Calculated properties

| Compound | Symmetry | Case | Method | Ionisation energy [eV] |
|---|---|---|---|---|
| KBiSSe | No. 160 | (11-20) surface, thickness t = 10.4 Å | r2SCAN meta-GGA | 4.66 |
| LiNbO3-type MgTiO3 | R3c | (11-20) surface, 5.1 Å film | vdW-DF3-opt1 | 6.87 |